formula; space group; system; theory; result
BaPtSn3; I4mm; -; optPBE-vdW; volume 28 Å³/atom
Be2SSe; P-4m2; at 4 GPa; DFT-PBEsol; "lowest optical phonon at the zone centre (negative if imaginary) 176.9 cm⁻¹; mean lattice thermal conductivity at 300 K 112.9 W/(m K); lattice thermal conductivity across the c axis at 300 K 128.5 W/(m K); lattice thermal conductivity along the c axis at 300 K 81.52 W/(m K); mean lattice thermal conductivity at 300 K with a single isotope of each element 160.0 W/(m K)"
TiZr2S3Se3; P3m1; -; MACE-MPA-0+D3(BJ) (machine-learned potential); volume 22 Å³/atom
Ag2CdVTe4; I-42m; -0.5% uniaxial strain along [001]; DFT (r2SCAN); "density of states within about 0.2 eV of the Fermi level 0.406 states/eV per atom; spin polarisation near the Fermi level 80.87 %; largest spin moment on one atom 1.630 μB; energy relative to the unstrained cell 0.043 meV/atom; uniaxial stress, positive in tension -0.080 GPa"